Computed values

| formula | case | method | remark | log10 of the rate constant of the forward reaction in s⁻¹ at 200 °C | log10 of the rate constant of the forward reaction in s⁻¹ at 300 °C | log10 of the rate constant of the forward reaction in s⁻¹ at 400 °C |
|---|---|---|---|---|---|---|
| HCOOH* → HCO* + OH* on C$_{2}$H$_{5}$-precovered Ru(10$\bar{1}$5) (5.9 C$_{2}$H$_{5}$/nm²) | 1.35 nm² cell | harmonic transition-state theory on rev-vdW-DF2 | this method missed its lab check on clean surfaces' barriers; the layer rearranges into a higher form than its reference, and a lower one may exist; the layer has a lower arrangement that the search missed; the barrier may be too high, as the path starts above the reactants' lowest state; the search may have missed a lower arrangement of the layer | 4.8 | 6.0 | 6.9 |